Calculated properties

Crystal & System & Functional & Remark & Result \\
\hline
breaking of the Si-N bond of the SiN_x model cluster Si(NH2)F2-NHSiH3 by the HF/H3O⁺ pair in water & 3 extra explicit H2O, [preassociated etchant] = 1 M, associative alternative to the lowest-energy path found & LC-ωPBE-D3(BJ)/SMD//B3LYP-D4 & this method missed its lab check; ωB97M-V's Si-N barriers are far below those from measured etch rates & maximum Gibbs energy rise from the reactants or any minimum to a later transition state at 25 °C 53.7 kJ/mol \\
dissociation of Si3H8* into SiH3SiH2SiH2* and H* on the Si-terminated TiSi(210) surface (lattice parameters b < c < a) & - & optB88-vdW//rev-vdW-DF2 & the same calculation in rev-vdW-DF2 missed its lab check; it probably has a faster way to split & transition-state energy relative to the gas-phase reactant -1.94 eV \\
isolated He⁰–Tc⁰ atom pair & lowest state found, E_int/Vnn, with Vnn the nuclear repulsion energy & scalar-relativistic r2SCAN & not checked against measurements; r2SCAN's free Tc atom has a configuration that isn't the lowest in CCSD(T) & screening function of the repulsive pair potential at 2 Å 0.000899; screening function of the repulsive pair potential at 2.2 Å 0.000592; screening function of the repulsive pair potential at 2.4 Å 0.000400; screening function of the repulsive pair potential at 2.6 Å 0.000270 \\
clean Si(100)-p(2×2) with buckled dimers & surface Si atom (bonded to 3 Si, and to S of the adsorbate; 0.4 Å below the adsorbate-free surface's top heavy atom; one of 2 alike) beside intact adsorbed SF4, surface coverage 0.85 nm⁻² & r2SCAN ΔSCF on r2SCAN+rVV10 geometries & its lab check passed, but had no case like this; at best metastable, as a reacted form is lower & Si 2p3/2 BE (vs. E_vac of the adsorbate-free surface, one-point calibration to experiment) 104.22 eV; Si 2p3/2 binding energy shift relative to the substrate peak -0.03 eV; Si 2p3/2 core-level shift excluding final-state screening, relative to the same line of the substrate 0.07 eV; core-hole screening contribution to the Si 2p3/2 BE shift relative to the substrate signal -0.10 eV \\
wurtzite-structure GaN with 16.7% of its cation sites occupied by La & (0001) film, εxx = εyy = -3%, single SQS cell (Ga40La8N48) & r2SCAN+rVV10 & not checked against measurements & √(C33^D/ρ) 7.09 km s⁻¹ \\
vacuum-separated ZrO2 (001) slab containing 6 cation planes and constructed from the non-centrosymmetric orthorhombic structure (space group Pca2_1) & 1 Ti_Zr per 1×2 surface cell (53 Å²) in cation layer 1 from the P+ surface, 2 × (OH⁻ on P+, H⁺ on P−) adsorbed per cell, polar axis ∥ [001] & r2SCAN on r2SCAN+rVV10 geometries & not checked against measurements; sensitive to the arrangement of H & change in vacuum-level offset upon doping (positive-polarization face minus negative-polarization face) -0.09 eV \\
the gas-phase dissociation CoBr2⁻ → CoBr⁻ + Br & - & ωB97M-V//ωB97X-D3(BJ) & not checked against measurements; a ground state's spin is unsure & reaction energy for dissociation at 0 K 4.74 eV \\
InGaZnO4 in the amorphous state & Ga atom (bonded to 4 O; 3.46 Å from the defect) at an O vacancy holding one H (charge +1; as H on metal; the missing O was bonded to 1 Ga and 2 Zn; nearest metals Zn at 1.8 Å, Zn at 2.6 Å, Ga at 3.5 Å, Zn at 3.6 Å and Zn at 3.6 Å) & HSE06 on r2SCAN geometries & such values missed their lab check; a learned potential made the glass; includes a lasting rearrangement of the glass & ⁷¹Ga NMR quadrupolar coupling parameter C_Q 8.4 MHz \\
clean GaN (10-10) facet & reaction GaCl3(g) → GaCl2* + Cl* (dissociative adsorption; GaCl2 goes to the N atom and Cl to the Ga atom) at two bonded surface atoms (bare Ga and bare N), periodic surface cell, 1.32 nm² & rev-vdW-DF2//r2SCAN+rVV10 & not checked against measurements & reactant adsorption energy (negative if bound) -2.85 eV \\
an O vacancy with added 2 F near the interface of amorphous Al2O3 on amorphous InGaZnO4 & 2.0 Å into the amorphous Al2O3 from interface 1 & HISS & one site in one model; shallow levels aren't counted & stable charge q between the valence and conduction band edges of a-InGaZnO4 0.00 e \\
m-ZrO2 (011) slab in vacuum (P21/c, 8 cation layers) & F substituted for O at 2 F per O, 3 O replaced per 38 Å² on each face & r2SCAN+rVV10 & not checked against measurements & surface excess stress parallel to the cell edge of length 5.13 Å (positive values indicate tension) 0.63 N/m; surface stress τ transverse to the 5.13 Å unit-cell edge (τ > 0 tensile) -0.86 N/m; shear surface stress abs(f12) (axis 1 along the 5.13 Å lattice vector) 1.94 N/m \\
surface of amorphous HfO2, initially clean, on which O atoms at an areal density of 5.0 nm⁻² have each been replaced with 2 Cl & 1.20 nm^2 surface supercell & HSE06//r2SCAN+rVV10 & a rebuilt layer, which a real surface needn't reach; one patch of a glass that a learned potential made & surface-modification-induced change in vacuum level relative to the electrostatic potential at the slab center 1.51 eV \\